First-principles data

1. Zr, slab model of the (0001) surface, roughly 8 Å in thickness, outermost Zr sites occupied by Ta: PBE density of states within about 0.2 eV of the Fermi level 1.636 states/eV per atom
2. PbBr2 (P63mc), sheet, 1 layer: PBEsol electron affinity 4.0 eV
3. orthorhombic AlInN<sub>5</sub>Sc<sub>3</sub> (Imm2), (010) facet, 4.5 Å thick film: HSE06 ionization potential 4.5 eV
4. RbLi2H3 (P-3m1), (11-20) surface, 6.7 Å film: PBE (remark: doubtful: the cells may differ in a second way, such as a distortion that only some of them made, so their differences needn't come from the stated change) theoretical band gap 2.6 eV
5. TiVP2Te6 (C2): rVV10 theoretical band gap 0.0 eV
6. monoclinic CrSi<sub>4</sub>W (C2/m), (100) facet, 7.7 Å thick film: PBEsol (remark: doubtful) theoretical band gap 0.0 eV
7. monoclinic AlAs<sub>2</sub>Ga<sub>3</sub>PSb (Pm): B3LYP theoretical band gap 0.8 eV
8. Sr3P4 (Cc), S substituting for P (8-fold site), 1 in 16: PBEsol (remark: doubtful) substitution energy -0.1 eV